Computed values

Crystal  Symmetry  System  Theory  Onsite force constant Φii of the tin atom along any direction [eV/Å²]
MgO  Fm-3m  Sn on Mg's site, charge +2  r²SCAN  32.1